1. Zr$_2$Mg [I4/mmm]: r2SCAN meta-GGA number of electrons outside the atoms per formula unit 0.11
2. In$_3$Co$_2$ [C2/m]: r2SCAN meta-GGA ΔH$_f$ 0.1 eV/atom
3. YBaS$_2$ [R$\bar{3}$m]: r²SCAN+rVV10 elastic constant C$_{11}$ 119 GPa, elastic constant C$_{12}$ 32.9 GPa, elastic constant C$_{13}$ 53.8 GPa, elastic constant C$_{33}$ 118 GPa, elastic constant C$_{44}$ 61.0 GPa, elastic constant C$_{14}$ 22.1 GPa
4. NdCoSi2 [Cmcm]: r2SCAN meta-GGA mean imaginary dielectric constant ε₂ due to interband transitions at wavelengths of 800 to 2500 nm 24
5. YCo3Ga2 [P6/mmm]: r2SCAN meta-GGA (remark: metallic, and in good metals electrons carry most of the heat) ratio of bulk modulus to shear modulus 2.25, compressional wave velocity 5.26 km s⁻¹, transverse acoustic velocity 2.78 km s⁻¹, Debye-averaged speed of sound 3.11 km s⁻¹, Debye temperature θ$_D$ 377 K, κ$_L$,min 1.0 W m⁻¹ K⁻¹
6. PtMgGe [Pnma]: HSE06 hybrid DFT theoretical bandgap energy 0.0 eV
7. Ni$_2$FeMo [I4/mmm]: r2SCAN meta-GGA elastic constant C$_{11}$ 257 GPa, elastic constant C$_{12}$ 179 GPa, elastic constant C$_{13}$ 185 GPa, elastic constant C$_{33}$ 338 GPa, elastic constant C$_{44}$ 136 GPa, elastic constant C$_{66}$ 152 GPa
8. Bi$_2$Li$_8$Po [Immm]: r2SCAN meta-GGA Li–Li nearest-neighbor distance 2.78 Å, Li–Bi nearest-neighbor distance 2.86 Å, Li–Po nearest-neighbor distance 2.88 Å
9. U2PtSb4 [P-4m2]: r²SCAN+rVV10 U-site μ$_{spin}$ magnitude (incl. SOC) 2.17 μB
10. Al$_3$CuTi$_2$ [R$\bar{3}$m]: r2SCAN meta-GGA local magnetic moment on Ti 0.73 μB
11. Bi$_3$Li$_2$NaS$_6$ [C2/m]: r2SCAN meta-GGA ΔH$_f$ -0.9 eV/atom
12. Ga$_2$InIr$_5$Y$_2$ [P4/mbm]: r2SCAN meta-GGA occupation n_4d per Y atom 2.0, DOS-weighted average of E − E$_F$ over occupied Y 4d states -2.89 eV, occupation n_5d per Ir atom 8.1, DOS-weighted average of E − E$_F$ over occupied Ir 5d states -2.41 eV, occupation n_5s per In atom 1.1, DOS-weighted average of E − E$_F$ over occupied In 5s states -6.33 eV
13. Sc5Cu [C2/m]: r2SCAN meta-GGA d(log moment)/d(log volume) 0.90, bulk modulus of elasticity 60.7 GPa
14. Ni$_2$VO$_7$P [Cm]: r²SCAN+U ΔH$_f$ -2.0 eV/atom
15. SiBr3 [C2/m]: r²SCAN+rVV10 shifted to the HSE06 gap long-wavelength limit of the optical refractive index n$_∞$ 1.84, electronic contribution to the dielectric constant 3.40, index of refraction at 589 nm 1.88, birefringence Δn at long wavelengths 0.114, birefringence value (Δn) at λ = 589 nm 0.121, Abbe coefficient 29
16. Pd [Fm-3m]: r2SCAN meta-GGA density of states at the Fermi energy 1.38 per eV per atom
17. PuKCs$_2$Br$_5$ [Cmc2$_1$]: r²SCAN+U main component V$_{zz}$ of the EFG tensor at K -2.16 ×10²¹ V/m², (V$_{xx}$ − V$_{yy}$)/V$_{zz}$ at the K site 0.00, unsigned quadrupole coupling constant (QCC) of K 3.15 MHz, highest nuclear quadrupole resonance frequency of potassium 1.58 MHz
18. NaCuInBr6 [C2]: HSE06 hybrid DFT magnitude of the largest Cu magnetic moment within atomic spheres 0.62 μB
19. Co$_3$SrO$_6$ [C2/m]: r²SCAN+U elastic constant C$_{44}$ 31.8 GPa, elastic constant C$_{55}$ 39.6 GPa, elastic constant C$_{66}$ 107 GPa, elastic constant C$_{15}$ -13.9 GPa, elastic constant C$_{25}$ 14.7 GPa, elastic constant C$_{35}$ 2.8 GPa
20. Ga$_4$ZnMn$_5$ [P4/mmm]: r2SCAN meta-GGA magnetic polarization J 0.28 T, DOS spin polarization at E$_F$ -16 %
21. As2P [P1]: r2SCAN meta-GGA electron effective mass m* 0.28 mₑ
22. UY$_3$K$_4$S$_8$ [R$\bar{3}$m]: r²SCAN+rVV10 electron effective mass m* 0.61 mₑ
23. Ga$_2$AgSr$_2$ [C2/m]: r2SCAN meta-GGA ρλ figure of merit along the worst transport axis 56.7 ×10⁻¹⁶ Ω m²
24. PuRb$_3$O$_4$ [P2/c]: r2SCAN meta-GGA b-axis hole mass m$_h$,b 6.4 mₑ, hole effective mass along [101] 11 mₑ
25. Li2Cu5Si4O14 [P-1]: r2SCAN meta-GGA modulus of rigidity (G) 51.4 GPa, modulus of elasticity 127 GPa, ν 0.24, mass per unit volume 4.10 g/cc, bulk modulus of elasticity 63.4 GPa, universal anisotropy factor A$_U$ 2.3
26. Sn$_3$Hf$_5$S [P6$_3$/mcm]: r2SCAN meta-GGA ε$_2$^inter(3 eV) 14, ε$_2$^inter(5 eV) 12
27. PdAg$_2$Rb$_3$Cl$_9$ [P$\bar{3}$m1]: r²SCAN+rVV10 ⟨V$_{Bader}$⟩(Rb) 27.5 Å³, ⟨V$_{Bader}$⟩(Ag) 16.1 Å³, ⟨V$_{Bader}$⟩(Pd) 13.8 Å³, ⟨V$_{Bader}$⟩(Cl) 27.9 Å³
28. Y3Pd2Au [Cmmm]: r2SCAN meta-GGA volume per atom 22 Å^3/atom
29. Bi$_2$NiSc$_6$ [P$\bar{6}$2m]: r2SCAN meta-GGA occupation n_3d per Sc atom 1.9, DOS-weighted average of E − E$_F$ over occupied Sc 3d states -1.55 eV, occupation n_3d per Ni atom 8.8, DOS-weighted average of E − E$_F$ over occupied Ni 3d states -2.23 eV, occupation n_6s per Bi atom 1.7, DOS-weighted average of E − E$_F$ over occupied Bi 6s states -11.68 eV
30. H [P63/mmc]: HSE06 hybrid DFT theoretical direct band gap 10.36 eV, theoretical SOC-corrected band gap 10.21 eV [measured: H2 (solid, P63/mmc): optical gap 10.9 eV (electronic excitation threshold at zero pressure), optical gap 11.1 eV (solid hydrogen, absorption edge, approximate)]
31. Hf2ZnB2 [Cmmm]: r2SCAN meta-GGA main component V$_{zz}$ of the EFG tensor at Hf -8.20 ×10²¹ V/m², (V$_{xx}$ − V$_{yy}$)/V$_{zz}$ at the Hf site 0.37, unsigned quadrupole coupling constant (QCC) of Hf 668 MHz, highest nuclear quadrupole resonance frequency of hafnium 141 MHz, main component V$_{zz}$ of the EFG tensor at Zn 1.86 ×10²¹ V/m², (V$_{xx}$ − V$_{yy}$)/V$_{zz}$ at the Zn site 0.24
32. Sr2Mg15Al2 [R-3m]: r2SCAN meta-GGA PDOS(E$_F$) of strontium 4d orbitals per eV per atom of Sr 0.78, PDOS(E$_F$) of aluminum 3p orbitals per eV per atom of Al 0.34